Compound  Space group  System  Theory  Remark  Result
Ga2In2Ba  #139  +3.6% biaxial strain in (110), no Poisson relaxation  OFR2  -  DOS within ~0.2 eV of EF 0.276 states/eV per atom; strain energy 21.21 meV atom⁻¹; average in-plane stress (tensile positive) 3.543 GPa
AuRb3I2  #139  -  HISS+SOC  -  atomic volume 49.1 A^3/atom
CsKCa2As2  P4mm  on the lattice of CsKCa2P2  LDA  -  calculated min. direct gap 1.391 eV
Ta2K2SeS3  #156  -  r²SCAN  without LO-TO splitting  top zone-centre optical mode 386 cm⁻¹
InPd9Sb2  #164  lattice parameters set to Ni9InSb2 values  PBEsol  -  DOS within ~0.4 eV of EF 0.235 states/eV per atom
LuTaS4  C2/c  -  r2SCAN+SOC  -  calculated E_gap 0.73 eV
Ar  #223  at p = 1.5 GPa  r2SCAN+D3(BJ)  -  atomic volume 31.0 A^3/atom
ScNbMoGa  P4mm  +1% biaxial strain in the (110) plane, other dimensions held  r2SCAN+rVV10  -  DOS within ~0.2 eV of EF 0.656 states/eV per atom; average Fermi velocity 3.351 10⁵ m/s; strain energy 3.073 meV atom⁻¹; average in-plane stress (tensile positive) 2.821 GPa